First-principles data

[r²SCAN on r²SCAN+rVV10 geometries] hydrogenated amorphous silicon carbonitride (SiCN:H) with 39% H (modelled as Si36N22C28H54), reaction Si-C + H2S → Si-SH + H-C of one molecule with one Si-C bond, at one 1.84 Å bond picked as typical, with the attacked Si bonded to 2 N and 2 C, and the leaving C to 2 H and 2 Si at angles of 106°, 113° and 114° to the bond (remark: barely checked against measurements; the glass is a bond-switching model; probably about 0.2 eV too low, to judge by coupled cluster on molecules): barrier height ΔE‡ relative to the infinitely separated molecule and glass = 2.39 eV, barrier height from the molecule's lowest-energy configuration adjacent to the bond = 1.34 eV
[ωB97M-V on a saddle from the learned potential OrbMol-v2] gas-phase formation of Ti(HCOO)Cl₃ and HCl from TiCl₄ and HCOOH by protonolysis (remark: not checked against measurements; DFT didn't confirm this saddle): electronic energy of the singlet transition state relative to the separated reactants = 18.9 kJ/mol